First-principles data

Compound; Symmetry; Case; expt.; Functional; Remark; Result
In₂O₃ (Ia-3) doped with molybdenum to 9.5×10²⁰ cm⁻³ (3.12% of the indium sites); -; periodically repeated neutral dopants, site with 6 O neighbors and point symmetry -3, r2SCAN lattice constants of the pristine host, no SOC; -; HSE06 on r²SCAN geometries; "not checked against measurements; another form is close in energy, and other methods may prefer it"; "fraction of the conduction band edge state on molybdenum 7.0 %; minority-minus-majority spin splitting of the conduction band minimum (CBM) -0.031 eV"
amorphous gallium zinc oxide with an atomic Ga:Zn ratio of 1:5; -; "Zn atom (bonded to 4 O and 1 H; to 4 O without the defect; 2.02 Å from the defect) at interstitial H (charge -1; as H on metal; nearest metals Zn at 1.7 Å, Zn at 2.0 Å, Zn at 2.4 Å, Zn at 2.5 Å and Zn at 2.9 Å)"; -; DFT-r2SCAN; "such values missed their lab check; a learned potential made the glass; usually not the lowest form at this charge"; "zinc-67 quadrupolar coupling C_Q -16.9 MHz; quadrupole asymmetry parameter η 0.74"
gaseous GeH3Ph; -; name: phenylgermane; -; G0W0@ωB97X-D3(BJ)//ωB97X-D3(BJ); -; "BE of occupied level 7 (levels counted from the highest, degeneracies grouped) 14.6 eV; BE of occupied level 8 (levels counted from the highest, degeneracies grouped) 15.2 eV; BE of occupied level 9 (levels counted from the highest, degeneracies grouped) 15.5 eV; BE of occupied level 10 (levels counted from the highest, degeneracies grouped) 17.0 eV; BE of occupied level 11 (levels counted from the highest, degeneracies grouped) 18.3 eV; BE of occupied level 12 (levels counted from the highest, degeneracies grouped) 19.7 eV"
monoclinic arsenic telluride; -; point defect Ir(As), 4i Wyckoff site, 6 Te neighbours, mean distance 2.87 Å, chemical potentials set to the elemental phases; -; DFT-HSE06; "a lower state may be missing; a hybrid suits this metal reservoir poorly; not checked against measurements"; "ΔHf (EF = E_VBM + Eg/2) -1.32 eV; defect charge state q (EF at midgap) 0.00 e; defect formation energy ΔHD,q (q = 0, EF = EV) -1.32 eV"
NiHCl on Al-terminated NiAl(100); -; -; -; rev-vdW-DF2; -; "total net Bader charge summed over the adsorbate atoms -2.40 e; ΔΦ upon adsorption (1 adsorbate per 1.0 nm²) 0.38 eV; wavenumber of the stiffest harmonic adsorbate mode 1377 cm-1"
clean Ir(111) surface; -; band of the symmetric Ir-O stretch of OH bonded to two Ir (one mode per cell) at the reacting site after the step H2O → OH* + H* (H2O dissociates at a bond to H), 1.0 nm² surface cell; -; DFT-PBEsol; "not checked against measurements; the product may have lower forms"; IR intensity per cell from the dynamic dipole normal to the surface 3.5 km/mol
OH⁻ attack on a Si(SiH₃)₂(OH)-GeH₃ cluster representing SiGe with Si–Ge bond rupture in aqueous medium; -; 3 extra explicit H2O, [etchant] = 1 M, associative pathway; -; PBE0-D3(BJ)/SMD//B3LYP-D4; this method missed its lab check; "relative Gibbs energy of the pre-reactive complex (25 °C, separated reactants as zero) -19.1 kJ/mol; G(TS1) − G(separated reactants) for Si–O bond formation with H transfer at 25 °C 37.0 kJ/mol; G_rel of the 1st intermediate (adduct, T = 25 °C, referenced to separated reactants) 8.2 kJ/mol; G_rel of intermediate 2 after bond scission and attachment of a new group to the center (25 °C, reference: separated reactants) -12.7 kJ/mol; Gibbs free energy change at 25 °C from the isolated reactants to the third transition state (transfer of hydrogen) 0.4 kJ/mol; product-complex free energy at 25 °C, referenced to the free reactants -64.7 kJ/mol"
silicon carbide; P6₃mc, No. 186; Mo_Si at the Si core of the basal-plane 30° Shockley partial dislocation, 4H polytype, Burgers vector 1/3⟨1-100⟩, line along ⟨11-20⟩, glide plane (0001), core structure: glide set, with its core atoms paired along the line, one defect per 12.3 Å of line; -; HSE06 on r²SCAN geometries; the same calculation in r2SCAN missed its lab check in Si; "defect–dislocation binding energy for q = 0, positive for attraction 0.71 eV; defect–dislocation binding energy for q = +1, positive for attraction 0.79 eV"
Cu3Al; Pmmn; free-standing 1.26 nm thick (100) film, with the a axis shorter than b, 6 atomic layers, 300 K, current along [001]; -; RPBE on rescaled r²SCAN geometries; not checked against measurements; "ballistic conductance divided by width (Gb/W) 13.8 G₀/nm; area-specific ballistic conductance G_bal/A 0.834 ×10¹⁵ S/m²; per-area ballistic conductance ratio (G/A)/(G/A)_bulk 0.891; σ/σ_bulk (same constant τ) 0.774"
BAs; F-43m; under a constant hydrostatic pressure of 8 GPa; BAs (zincblende, F-43m) at ambient pressure: a = 4.776 Å (298 K); RPBE; -; lattice parameter a 4.748 Å
adsorbate-free GaAs(110); -; "reaction AsH3(g) → AsH2* + H* (dissociative adsorption; AsH2 goes to the In atom and H to the As atom) at two bonded surface atoms (bare In and bare As), 1.35 nm² supercell"; -; ωB97M-V//r²SCAN+rVV10; not checked against measurements; "E_ads before reaction (negative = bound) -0.67 eV; reaction energy relative to the separated reactants -0.72 eV"
amorphous In-Zn oxide (In:Zn = 1:5); -; "Zn atom (with a share of the trapped electrons; neighbours O at 1.95 and 2.00 Å; nearest metal Zn at 2.37 Å; 4.43 Å from the defect) at interstitial H (charge -1; as a hydroxyl; nearest metals Zn at 2.4 Å, Zn at 2.5 Å, Zn at 2.7 Å, Zn at 2.8 Å and Zn at 2.8 Å)"; -; HSE06 ΔSCF on r²SCAN geometries; "not checked against measurements; a learned potential made the glass; it may ionize in a larger cell; metals trap two of the electrons, and in HSE06 such forms are almost never as stable as charge +1; without the cell's charged background, about 0.2 eV higher per unit of positive charge"; zinc 2p core-level binding energy minus its mean value in the film without defects 0.19 eV
amorphous multicomponent oxide with In, Ga and Zn cations in a mole ratio of 1:1:2; -; O atom (bonded to 2 In and 2 Zn at 1.90 to 2.39 Å), quenched structure 8, no defects; -; DFT-r2SCAN; "such values missed their lab check; a learned potential made the glass"; "C_Q (e²qQ/h) of ¹⁷O 2.14 MHz; quadrupole asymmetry parameter η 0.37"
MgAl₂O₄ (amorphous); -; one triplet O2 molecule, at one cell's bottleneck, in a ring of 4 Al, 1 Mg and 5 O atoms, centred 1.93 Å from the nearest atom of the undisturbed glass, closest contact O to Al 2.22 Å; -; r²SCAN+rVV10; "not checked against measurements; a learned potential made the glass; bonds of the glass change; the search can miss sites where the gas takes an electron or reacts; for the intact gas, which may also react with the glass; the gas is partly an ion, which semilocal DFT favours; some of the gas's spin passes to the glass; one of the path's saddles is unconfirmed, so the barrier may be too low; a lower path may be missing"; "gas permeation barrier, taken as the maximum insertion energy along the easiest path through the glass with respect to the free gas 4.25 eV; diffusion barrier (highest point on the lowest-barrier path through the glass, relative to the lowest-energy site) 3.09 eV; ZPE correction to the activation energy of permeation 0.05 eV"
bare monoclinic WO3(001); -; ordered monolayer of the thiol C6HF5S (R-SH → RS* + H*, R = pentafluorophenyl, H* on a surface anion), 3.69 molecules per nm², 2 per cell; -; optB88-vdW on rev-vdW-DF2 geometries; "this kind of calculation missed its lab check; such changes were mostly too negative; protons moved, so the layer isn't quite the equation's product"; Φ_coated − Φ_uncoated (step in E_vac at zero band bending) -0.19 eV
surface step NH* + O* → OH* + N* over Co/Si-terminated CoSi₂(110); -; -; -; RPBE//rev-vdW-DF2; -; transition-state energy relative to the separately adsorbed reactants 1.56 eV
gas-phase reaction of AlH(CH₃)₂ with (CH₃)₃CNH₂ giving AlH((CH₃)₃CNH)(CH₃) and CH₄; -; -; -; ωB97X-D3(BJ); -; "ΔS of reaction at 1 bar and 298 K -45.3 J/(mol K); zero-point vibrational energy contribution to the heat of reaction 1.0 kJ/mol"
HfO₂/SiO₂/Si(110); -; "O vacancy (charge 0; 1.0 Å into the amorphous SiO2 from the SiO2/HfO2 interface nearest the channel's upper face; nearest its centre are Si at 1.4 Å, Hf at 2.2 Å and O at 2.5 Å) in a stack"; -; PBEsol on HSE06 geometries; "atoms' shifts narrowly missed their lab check; one small model of the interface"; "defect-induced initial-state ΔEB(Hf 4f) for one atom at a distance of 3.8 Å from the defect center 0.02 eV; defect-induced initial-state ΔEB(O 1s) for one atom at a distance of 4.0 Å from the defect center 0.09 eV; defect-induced initial-state ΔEB(Hf 4f) for one atom at a distance of 4.1 Å from the defect center -0.03 eV; defect-induced initial-state ΔEB(Si 2p) for one atom at a distance of 4.1 Å from the defect center -0.16 eV"
a Ga vacancy near the interface of SiO2 on the polar faces of GaN; -; 0.6 Å into the GaN from interface 1, the Ga face, (0001), of GaN against SiO2, at a site bonded to 3 N + 1 O; -; DFT-HSE06; "one site in one model; includes a wider rearrangement of the stack; the carrier is trapped on other atoms nearby; not converged with the cell's size; this method missed its lab check"; "effective correlation energy U (negative for negative-U behavior), charge state +3 1.65 eV; effective correlation energy U (negative for negative-U behavior), charge state +2 -0.74 eV"
EtSH adsorbed on α-cristobalite SiO2(101) with 4.9 NH2 per nm²; -; 0.61 intact molecules per nm²; -; r²SCAN+rVV10; "not checked against measurements; the surface is metastable, as it has a lower form"; electronic adsorption energy ΔE_ads, exothermic negative -0.55 eV
the first transition state in the aqueous oxidation of the Al-As bond of Al(OH)2(H2O)-AsH2 (a cluster model of AlAs) by H2O2; -; "3 further explicit waters, etchant at 1 mol/L, multistep oxidation; at this point: Al-O forms"; -; ωB97M-V/SMD//B3LYP-D4; -; "Al-As WBO (bond to leaving group) 0.81; IAO partial charge of the central Al 1.29 e; net atomic charge of the leaving As from IAO population analysis -0.31 e; Al-O Wiberg bond order (forming bond) 0.12"
amorphous InGaZnO4 of low density (4.75 g/cm³); -; "metal with a share of the trapped electrons at interstitial H (charge -1; with two electrons trapped on metals)"; -; DFT-r2SCAN; "such values missed their lab check; a learned potential made the glass; some sites may ionize in a larger cell; some sites aren't minima in HSE06; most sites include a lasting rearrangement of the glass; most sites are probably less stable than at charge +1"; "arithmetic mean of the unsigned ⁷¹Ga quadrupole couplings C_Q (eQV_zz/h) at 6 such gallium sites 20.3 MHz; absolute ⁷¹Ga C_Q (lowest of 6 sites where that metal is Ga) 16.1 MHz; maximum absolute ⁷¹Ga quadrupolar coupling constant C_Q among 6 sites where that atom is Ga 24.7 MHz; 1σ variability of the ⁷¹Ga QCC magnitude (C_Q) among 6 Ga sites 3.5 MHz"
gas-phase dissociation SeCl(OtBu) → SeCl + OtBu; -; -; -; r²SCAN-D4//ωB97X-D3(BJ); not checked against measurements; ΔE_diss(0 K) 2.28 eV
the gas-phase dissociative ionization e⁻ + RuH(iPr-amd)(CO)2 → RuH(CO)2 + iPr-amd⁺ (rearranged) + 2 e⁻; -; iPr-amd: N,N'-diisopropylacetamidinato; -; B2GP-PLYP-D3(BJ)//ωB97X-D3(BJ); not checked against measurements; thermochemical onset at 0 K 10.08 eV